Computed values

Sc2Se3 in Fddd (anion: Se) was studied in HSE, where its reaction energy for hydrolysis to H2Se equals -0.44 eV per H₂O.